First-principles data

- clean monoclinic HfO2(001) slab, O atom (in CHO2; bonded to C, and to Hf of the surface; one of 2 alike) of reacted HCOOH (split into CHO2 (on Hf) and H (on O)), adsorbed at an areal density of 0.95/nm²: PBEsol ΔSCF on r2SCAN+rVV10 geometries (remark: its lab check passed, but had no case like this; the surface is metastable, as it has a lower form; other products may be lower) core-level O 1s binding energy (from the vacuum level of the adsorbate-free surface, calibrated to one measured line) 538.34 eV, core-level O 1s binding-energy shift (relative to the substrate's own line) 2.15 eV